With TM, we obtain for O1-NiO2 (P-3m1) a theoretical lowest direct band-gap energy E_dir of 1.429 eV.
Calculations on Y₄IrTe₃ (I4/mmm) with GGA-PBEsol yield a volume per atom of 27 Å3/atom.
Calculations on PbSnCdSe₃ (Imm2) with HSE yield a theoretical band gap of 0.4 eV.
Calculations on BaHfAs2 (P63/mmc) with SevenNet-l3i5 (machine-learned potential) yield a C44 of 37.56 GPa, a Poisson's ratio from the Hill-averaged bulk and shear moduli of 0.310, a longitudinal wave speed cL in a polycrystal of 3.917 km s⁻¹, an isotropic aggregate VS of 2.054 km s⁻¹ and an elastic-constant Debye temperature TD of 227.9 K.
With r²SCAN, we obtain for Mg₂AgGaSeO₃ (Cm) an isotropic aggregate VS of 2.334 km s⁻¹ and an elastic-constant Debye temperature TD of 318.1 K.
With LAK, we obtain for TiNi₃SiGe (P-6m2) (under 4 GPa pressure) a DOS within ~0.2 eV of EF of 0.638 states/eV per atom.
With SevenNet-0+D3(BJ) (machine-learned potential), we obtain for Cs2BaZn2Te4 (C2/m) an E_form of -1.0 eV/atom.
Calculations on ZrTaSnTe₆ (Cm) with rVV10 yield a volume per atom of 32 Å3/atom.
Calculations on Sr₃Fe₂O₄F₂ (I4/mmm) with r²SCAN yield a volume per atom of 14 Å3/atom.
Calculations on Sr2CaAsPO8 (R3m) with GGA-PBEsol yield a volume per atom of 13 Å3/atom.
With r2SCAN+SOC, we obtain for Ag₄InBi (F-43m) a volume per atom of 21 Å3/atom.
Calculations on CaCrRh₂ (P4/mmm) with r²SCAN (remark: doubtful) yield a volume per atom of 16 Å3/atom.
With SOGGA, we obtain for Zn₃PrBi₂ (P-3m1) a total magnetic moment per atom of 0.4 μB per atom.
With r²SCAN, we obtain for AgSn (Cmcm) a DOS within ~0.2 eV of EF of 0.357 states/eV per atom and an average band velocity magnitude at EF of 10.70 10⁵ m/s.
With vdW-DF-cx, we obtain for copper(II) sulfide (R3m) a DOS within ~0.2 eV of EF of 0.776 states/eV per atom.
Calculations on La₂SnCl₂ (R-3m) with optPBE-vdW (remark: without LO-TO splitting) yield a highest phonon wavenumber at q = 0 (without LO–TO splitting) of 183 cm⁻¹.
Calculations on NbW2Se2Te4 (P3m1) with HSE yield a DOS within ~0.2 eV of EF of 0.356 states/eV per atom.
Calculations on Au₄Cu₃Li (I4/mmm) with r²SCAN yield a lowest q = 0 optical phonon frequency ν_opt (minus sign if imaginary) of 66.64 cm⁻¹.
Calculations on Zr3Ru3Ge2Si (P-62m) with r²SCAN yield an E_form of -0.9 eV/atom.
With HISS, we obtain for 1T-NbTe2 (P-3m1) (-2.4% uniaxial strain along [11-20]) a DOS within ~0.2 eV of EF of 0.482 states/eV per atom and an average band velocity magnitude at EF of 6.002 10⁵ m/s.
Calculations on C₆H₆BFO₂ (P2₁/c) ((010) biaxial strain, ε = -1%) with HSE06+D3 yield a lattice parameter along the a axis of 5.563 angstrom, a b of 4.980 angstrom, a c of 21.83 angstrom, a density of 1.537 g/cc, a mean nearest-neighbor separation of 1.128 angstrom and a shortest bond length from F to its first coordination sphere of 1.356 angstrom.
Calculations on ordered Sc₀.₃₇₅Ga₀.₁₂₅Al₀.₅N (Cm) with GW (G0W0@r2SCAN) yield a theoretical lowest direct band-gap energy E_dir of 4.525 eV.
Calculations on RbKOsO₂F₄ (Cm) (under 12 GPa pressure) with HSE yield a maximum first-shell K–neighbour separation r_max of 2.978 angstrom and a ΔV/V of -21.01 %.
With r²SCAN, we obtain for BaMn₂F₆ (P-31m) a highest spin moment of any atom of 4.612 μB.
Calculations on TiNiGe (P-62m) with DFT-LDA yield a DOS within ~0.2 eV of EF of 0.687 states/eV per atom.
With MACE-MPA-0 (machine-learned potential), we obtain for PdS (P63/mmc) (-1% biaxial strain in the (0001) plane) a lowest q = 0 optical phonon frequency ν_opt (minus sign if imaginary) of 65.00 cm⁻¹.
With MACE-MPA-0+D3(BJ) (machine-learned potential), we obtain for C₃H₃BrN₂O₃ (P2₁/m) a volume per atom of 13 Å3/atom.
Calculations on NiAu8 (I4/mmm) (-1% uniaxial strain along [100]) with GGA-PBEsol yield a DOS within ~0.2 eV of EF of 0.385 states/eV per atom, a strain energy per atom of 0.378 meV atom⁻¹ and a stress along the uniaxial loading direction (positive for tension) of -0.685 GPa.
With GGA-PBEsol, we obtain for TaGe2 (I4/mmm) an E_form of -0.3 eV/atom.
Calculations on Ge₅C₃ (P-4m2) with WC yield a volume per atom of 15 Å3/atom.
Calculations on stannite Ag₂ZnSiSe₄ with HSE12s yield a theoretical band gap of 1.5 eV.
With DFT-LDA, we obtain for ordered Zr₀.₅Ti₀.₅Ge₀.₅Si₁.₅ (C2) (+3.6% axial strain along [001] at fixed cross-section) a DOS within ~0.2 eV of EF of 0.370 states/eV per atom, a strain energy per atom of 19.49 meV atom⁻¹ and a stress along the uniaxial loading direction (positive for tension) of 10.87 GPa.